First-principles data

| Crystal | Space group | System | Method | Remark | Result | measured |
|---|---|---|---|---|---|---|
| BaAl2HfO6 | No. 44 | - | LAK | - | computed smallest direct gap 4.534 eV | - |
| Rb6GaAlO6 | No. 8 | -2.4% (001) biaxial strain | PBE | - | volume 20.3 Å³/atom | - |
| PbI2 | - | sheet, +2% biaxial strain in its plane | PBE+D3(BJ) | - | energy relative to the unstrained cell 3.027 meV/atom; mean in-plane stress, positive in tension 0.392 N/m | - |
| Fe3Co5 | No. 25 | - | PW91 | - | density of states within about 0.2 eV of the Fermi level 0.898 states/eV per atom; spin polarisation near the Fermi level -59.20 %; largest spin moment on one atom 2.600 μB | - |
| MgHg4S5 | No. 160 | - | MACE-MPA-0 (machine-learned potential) | without LO-TO splitting | highest zone-center phonon 319 cm-1 | - |
| Sn2SSe | - | sheet, in-plane uniaxial ε = +1.6%, ⊥ shortest lattice translation | HSE06@PBE | - | ionization potential 4.67 eV | - |
| YPb2PS6 | No. 225 | - | PBEsol | - | density 5.567 g/cm³; mean distance to the nearest neighbour 2.471 Å; lattice constant a 9.535 Å; mean distance from the Y site to its 6 nearest neighbours 2.569 Å | - |
| BaZrAl8 | No. 12 | +2.4% strain applied along the [010] axis | MACE-MPA-0 (machine-learned potential) | - | energy relative to the unstrained cell 1.962 meV/atom; uniaxial stress, positive in tension 1.188 GPa | - |
| La2YScO6 | No. 38 | at 15 gigapascals | GW (G₀W₀@PBE) | - | computed smallest direct gap 5.392 eV | - |
| WMo7N8 | No. 187 | -3% strain applied along the [1-100] axis | PBEsol | doubtful: the average over energy may be far from the value at the Fermi level itself, and can even change the other way | density of states within about 0.4 eV of the Fermi level 0.387 states/eV per atom | - |
| Lu4PdGe8 | Pmm2 | at 5 GPa | PBE | - | volume 19.0 Å³/atom | - |
| wurtzite AlSb | P63mc | - | LDA | - | computed smallest direct gap 1.051 eV | AlSb (F-43m): smallest direct gap = 2.22 eV (single crystal, 300 K, p-type, electroreflectance) |